First-principles data

We ran DFT (r2SCAN) on N-doped Σ5 (001) twist grain boundary in fcc Cu (one solute per 0.64 nm² of boundary area) (remark: only its sign was checked against measurements) and found that its change in Griffith work of interfacial separation per solute atom (Rice-Wang, negative if embrittling), solute at the energetically preferred site on either fracture surface is -0.99 eV and its W_sep(segregated) − W_sep(clean), solute at the lowest-energy site on either fracture surface is -0.25 J/m^2.

When Mn at the Σ5 (210)/[001] symmetric tilt GB in body-centred cubic Mo (one solute per 0.89 nm² of boundary area) is calculated with DFT (r2SCAN) (remark: only its sign was checked against measurements; the fracture surfaces are metastable), the Rice-Wang change in cleavage work per impurity atom (negative when embrittling), impurity left in place on cleavage is -0.79 eV and the W_sep(segregated) − W_sep(clean), as-cleaved solute position is -0.14 J/m^2.